Simulation summary

crystal; system; theory; remark; result
ZnO (P63mc) at a doping level of 2.6×10²¹ cm⁻³ (6.25% substitution of Zn by In); neutral dopants arranged periodically, fixed undoped r2SCAN cell, without spin-orbit interaction; DFT-r2SCAN; not checked against measurements; calculated band gap of the undoped host 1.232 eV
GaN (P63mc) at a doping level of 2.7×10²¹ cm⁻³ (6.25% substitution of Ga by Cd); neutral dopants arranged periodically, fixed undoped r2SCAN cell, without spin-orbit interaction; HSE06 on r2SCAN geometries; not checked against measurements; calculated band gap of the undoped host 3.199 eV
Si3Ge (P-4m2) with Al on 2.08% of the Si sites (7.5×10²⁰ cm⁻³); ordered alloy, periodic array of neutral dopants, site beside 2 Si and 2 Ge, at the undoped r2SCAN lattice, site symmetry mm2, no spin-orbit coupling; TASK on r2SCAN geometries; not checked against measurements; calculated band gap of the undoped host 0.757 eV
crystalline germanium (Fd-3m) doped to 1.4×10²¹ cm⁻³ with substitutional tin (3.12 atomic percent); periodic charge-neutral doping, pristine r2SCAN lattice constants, SOC not included, using the L-valley conduction band edge; DFT-r2SCAN; "not checked against measurements; the band edge that is followed isn't the host's outermost in this method"; calculated band gap of the undoped host 0.448 eV
InAs (F-43m) with O on 3.12% of the As sites (5.6×10²⁰ cm⁻³); periodic array of neutral dopants, at the undoped r2SCAN+rVV10 lattice, no spin-orbit coupling; HSE06 on r2SCAN geometries; not checked against measurements; calculated band gap of the undoped host 0.385 eV
B-doped 3C-SiC (F-43m) with 3.12% of the C sites substituted (1.5×10²¹ cm⁻³); neutral dopants arranged periodically, fixed undoped r2SCAN cell, without spin-orbit interaction; HSE06 on r2SCAN geometries; not checked against measurements; calculated band gap of the undoped host 2.223 eV
InAs (space group F-43m) doped with 2.8×10²⁰ cm⁻³ Si occupying 1.56% of the As sublattice; neutral dopants in a periodic supercell, lattice constants fixed at the undoped r2SCAN+rVV10 values, without SOC; DFT-r2SCAN; not checked against measurements; calculated band gap of the undoped host 0.128 eV
SiGe (space group F-43m) doped with 7.3×10²⁰ cm⁻³ N occupying 3.12% of the Ge sublattice; ordered alloy, periodic neutral dopants on 3m-symmetry sites, pristine r2SCAN cell, no SOC; LAK on r2SCAN geometries; not checked against measurements; "calculated band gap of the undoped host 1.112 eV; calculated gap between the doped cell's filled and empty bands (at the sampled k-points) 0.503 eV"
4H-SiC (P63mc) with Ge on 2.78% of the Si sites (1.3×10²¹ cm⁻³); periodic array of neutral dopants, site beside 4 C (hexagonal), at the undoped r2SCAN lattice, site symmetry 3m, no spin-orbit coupling; DFT-r2SCAN; not checked against measurements; calculated band gap of the undoped host 2.605 eV
SiGe (space group F-43m) doped with 7.3×10²⁰ cm⁻³ Sb occupying 3.12% of the Ge sublattice; atomically ordered alloy, neutral dopants on a regular lattice, r2SCAN cell of the dopant-free crystal, SOC off; LAK on r2SCAN geometries; not checked against measurements; calculated band gap of the undoped host 1.112 eV
2H-MoSe2:Nb (P63/mmc, [Nb] = 5.0×10²⁰ cm⁻³, 3.12% of Mo sites); layered crystal in bulk form, neutral dopant superlattice, r2SCAN+rVV10 cell parameters of the undoped host, SOC excluded; TASK on r2SCAN+rVV10 geometries; not checked against measurements; calculated band gap of the undoped host 1.223 eV
diamond-structure Ge (Fd-3m) in which Sn replaces 1.85% of the atoms (N_Sn = 8.1×10²⁰ cm⁻³); periodic charge-neutral doping, pristine r2SCAN lattice constants, SOC not included, using the L-valley conduction band edge; TASK on r2SCAN geometries; "not checked against measurements; the band edge that is followed isn't the host's outermost in this method"; calculated band gap of the undoped host 0.785 eV
Ga-doped In2O3 (Ia-3, 9.5×10²⁰ cm⁻³, 3.12% of In sites substituted); ordered array of neutral impurities, 6 nearest-neighbor O, pure host's r2SCAN lattice, local symmetry -3, spin-orbit coupling neglected; DFT-r2SCAN; not checked against measurements; calculated band gap of the undoped host 1.647 eV
Si-doped InGaZnO4 (R3m, 4% of In sites, 4.9×10²⁰ cm⁻³); crystal with separate Ga and Zn layers, neutral dopants in a periodic supercell, undoped r2SCAN lattice parameters, without SOC; LAK on r2SCAN geometries; not checked against measurements; calculated band gap of the undoped host 1.980 eV
GaAs (F-43m) with C on 6.25% of the Ga sites (1.4×10²¹ cm⁻³); periodic array of neutral dopants, at the undoped r2SCAN lattice, no spin-orbit coupling; HSE06 on r2SCAN geometries; not checked against measurements; calculated band gap of the undoped host 1.300 eV
Ga-doped 3C-SiC (F-43m) with 6.25% of the Si sites substituted (3.0×10²¹ cm⁻³); neutral dopants arranged periodically, fixed undoped r2SCAN cell, without spin-orbit interaction; DFT-r2SCAN; not checked against measurements; calculated band gap of the undoped host 1.720 eV
Sn-doped 3C-SiC (F-43m) with 3.7% of the Si sites substituted (1.8×10²¹ cm⁻³); neutral dopants arranged periodically, fixed undoped r2SCAN cell, without spin-orbit interaction; LAK on r2SCAN geometries; not checked against measurements; "calculated band gap of the undoped host 2.132 eV; calculated gap between the doped cell's filled and empty bands (at the sampled k-points) 2.061 eV"
SnO2 (P42/mnm) with W on 4.17% of the Sn sites (1.1×10²¹ cm⁻³); periodic array of neutral dopants, at the undoped r2SCAN lattice, no spin-orbit coupling; HSE06 on r2SCAN geometries; not checked against measurements; calculated band gap of the undoped host 2.828 eV
3C-SiC (F-43m) with Al on 6.25% of the C sites (3.0×10²¹ cm⁻³); periodic array of neutral dopants, at the undoped r2SCAN lattice, no spin-orbit coupling; HSE06 on r2SCAN geometries; not checked against measurements; calculated band gap of the undoped host 2.223 eV
2H-MoS2 (P63/mmc) with N on 6.25% of the S sites (2.3×10²¹ cm⁻³); bulk layered crystal, periodic array of neutral dopants, at the undoped r2SCAN+rVV10 lattice, no spin-orbit coupling; HSE06 on r2SCAN+rVV10 geometries; not checked against measurements; calculated band gap of the undoped host 1.489 eV
Sb-doped 3C-SiC (F-43m) with 3.7% of the C sites substituted (1.8×10²¹ cm⁻³); neutral dopants arranged periodically, fixed undoped r2SCAN cell, without spin-orbit interaction; LAK on r2SCAN geometries; not checked against measurements; calculated band gap of the undoped host 2.132 eV
heavily doped β-Ga2O3 (C2/m) in which Ge occupies 2.5% of the Ga positions (N_Ge = 9.5×10²⁰ cm⁻³); charge-neutral periodic doping, site bonded to 4 oxygen atoms, cell fixed to the undoped r2SCAN lattice, dopant site symmetry m, no spin-orbit interaction; TASK on r2SCAN geometries; not checked against measurements; calculated band gap of the undoped host 4.059 eV
InP (F-43m) with O on 3.12% of the P sites (6.1×10²⁰ cm⁻³); periodic array of neutral dopants, at the undoped r2SCAN+rVV10 lattice, no spin-orbit coupling; DFT-r2SCAN; not checked against measurements; calculated band gap of the undoped host 1.083 eV
Y-doped In2O3 (Ia-3, 9.5×10²⁰ cm⁻³, 3.12% of In sites substituted); ordered array of neutral impurities, 6 nearest-neighbor O, pure host's r2SCAN lattice, local symmetry 2, spin-orbit coupling neglected; HSE06 on r2SCAN geometries; not checked against measurements; calculated band gap of the undoped host 2.587 eV